Formula & Symmetry & System & Method & Result \\
\hline
trigonal Cd$_2$STe & P3m1 & +4.5% biaxial strain parallel to (0001) & MACE-MPA-0 (machine-learned potential) & elastic strain energy 24.27 meV atom⁻¹; half-trace of the in-plane stress tensor (compression negative) 2.589 GPa \\
Mg2CdZnO4 & Pm & -0.8% biaxial strain in the (001) plane & MACE-MPA-0 (machine-learned potential) & elastic strain energy 0.757 meV atom⁻¹; half-trace of the in-plane stress tensor (compression negative) -1.145 GPa \\
tetragonal Zn$_5$S$_4$Se & I-4m2 & +1.2% biaxial strain parallel to (001) & Stillinger-Weber (force field) & elastic strain energy 1.713 meV atom⁻¹; half-trace of the in-plane stress tensor (compression negative) 1.134 GPa \\
orthorhombic Zr$_3$WRu$_2$Si$_3$ & Amm2 & +3% biaxial strain parallel to (001) & PET-OMAD-S (machine-learned potential) & elastic strain energy 27.46 meV atom⁻¹; half-trace of the in-plane stress tensor (compression negative) 8.876 GPa \\
NaCl-type CsF & - & +3% biaxial strain parallel to (001) & rev-vdW-DF2 & elastic strain energy 7.994 meV atom⁻¹; half-trace of the in-plane stress tensor (compression negative) 1.415 GPa \\
trigonal Ge$_2$Si & P3m1 & +1.5% uniaxial strain parallel to [11-20] & GGA-PBEsol & elastic strain energy 2.041 meV atom⁻¹; uniaxial normal stress (compression negative) 1.984 GPa \\
PbSnO2 & P4/nmm & +0.8% biaxial strain in the (001) plane & PBE+D3(BJ) & elastic strain energy 0.897 meV atom⁻¹; half-trace of the in-plane stress tensor (compression negative) 1.042 GPa \\
SrBi$_2$O$_4$ & - & two-dimensional (2D) nanosheet, +1.5% in-plane biaxial strain & PET-OMAD-S (machine-learned potential) & elastic strain energy 1.566 meV atom⁻¹; mean in-plane 2D stress (positive = tensile) 0.899 N/m \\
trigonal CdHgSe$_2$ & P3m1 & +0.5% biaxial strain parallel to (0001) & GGA-PBE & elastic strain energy 0.332 meV atom⁻¹; half-trace of the in-plane stress tensor (compression negative) 0.368 GPa \\
rhombohedral GeSi$_3$ & R3m & -1.2% uniaxial strain parallel to [0001] & Tersoff (force field) & elastic strain energy 1.531 meV atom⁻¹; uniaxial normal stress (compression negative) -1.990 GPa \\
monoclinic WMoTe$_4$ & Cm & +0.8% uniaxial strain parallel to [010] & rev-vdW-DF2 & elastic strain energy 0.568 meV atom⁻¹; uniaxial normal stress (compression negative) 0.882 GPa \\
MgHf2O5 & Cmcm & +2.25% uniaxial strain along [001], other dimensions held & PET-OMat-S (machine-learned potential) & elastic strain energy 4.974 meV atom⁻¹; uniaxial normal stress (compression negative) 5.188 GPa \\
rhombohedral NiO & R-3m & -2.4% biaxial strain parallel to (11-20) & rigid-ion Morse (force field) & elastic strain energy 13.49 meV atom⁻¹; half-trace of the in-plane stress tensor (compression negative) -10.14 GPa \\
tetragonal GeSi$_5$ & I-4m2 & under biaxial strain of -2.25% in the (001) plane, other dimensions fixed & Tersoff (force field) & elastic strain energy 14.39 meV atom⁻¹; half-trace of the in-plane stress tensor (compression negative) -5.254 GPa \\
orthorhombic RuCoAl & Cmcm & under biaxial strain of +3% in the (001) plane, other dimensions fixed & SevenNet-0 (machine-learned potential) & elastic strain energy 27.14 meV atom⁻¹; half-trace of the in-plane stress tensor (compression negative) 10.35 GPa \\
tetragonal Ba$_3$Zr$_2$TiO$_9$ & P4/mmm & -0.5% uniaxial strain parallel to [110] & GGA-PBEsol & elastic strain energy 0.295 meV atom⁻¹; uniaxial normal stress (compression negative) -1.255 GPa \\
rhombohedral In$_5$P$_2$As$_3$ & R3m & +1.5% biaxial strain parallel to (11-20) & GGA-PBEsol & elastic strain energy 4.225 meV atom⁻¹; half-trace of the in-plane stress tensor (compression negative) 1.670 GPa \\
orthorhombic RbAuSe & Cmcm & +4.5% biaxial strain parallel to (001) & GGA-PBEsol & elastic strain energy 9.007 meV atom⁻¹; half-trace of the in-plane stress tensor (compression negative) 0.900 GPa \\
Janus SnSSe & P3m1 & -0.8% biaxial strain in the (0001) plane & PBE+D3 & elastic strain energy 1.131 meV atom⁻¹; half-trace of the in-plane stress tensor (compression negative) -0.943 GPa \\
SnGeO4 & Cmmm & +1% uniaxial strain along [001] & DFT-LDA & elastic strain energy 1.061 meV atom⁻¹; uniaxial normal stress (compression negative) 3.371 GPa \\
MoSe$_2$ & - & two-dimensional (2D) nanosheet, uniaxially strained in-plane by +2.4%, normal to a shortest lattice vector & TPSS & elastic strain energy 5.802 meV atom⁻¹; uniaxial stress (tension positive) 2.452 N/m \\
trigonal Cd$_2$OS & P3m1 & +2.4% biaxial strain parallel to (0001) & rev-vdW-DF2 & elastic strain energy 6.760 meV atom⁻¹; half-trace of the in-plane stress tensor (compression negative) 2.043 GPa \\
orthorhombic SiO$_2$ & Fddd & +0.5% biaxial strain parallel to (001) & PET-OMAD-S (machine-learned potential) & elastic strain energy 0.270 meV atom⁻¹; half-trace of the in-plane stress tensor (compression negative) 0.622 GPa \\
Bi$_2$S$_3$ & - & two-dimensional (2D) nanosheet, uniaxially strained by +3% along a shortest lattice vector & PET-MAD-S 1.6 (machine-learned potential) & elastic strain energy 4.492 meV atom⁻¹; uniaxial stress (tension positive) 1.710 N/m \\